Simulation summary

Calculations on bis(ethylbenzene)molybdenum adsorbed on a full inhibitor layer of aniline (bound by aniline → C6H6N* + ½ H2; 2.6 per nm²), less one molecule per cell, on clean molybdenum (110) surface (supercell area of 1.54 nm²) with r2SCAN+rVV10 yield a minimum interatomic distance between H of the adsorbed molecule and Mo of the substrate surface of 1.89 Å, a minimum interatomic distance between C of the adsorbed molecule and Mo of the substrate surface of 2.30 Å, a closest Mo···Mo contact between the adsorbed molecule and the surface of 2.63 Å, an elevation of the precursor's Mo above the highest non-hydrogen atom of the undisturbed layer of -0.1 Å and a total Bader charge of the adsorbed molecule of -0.73 e.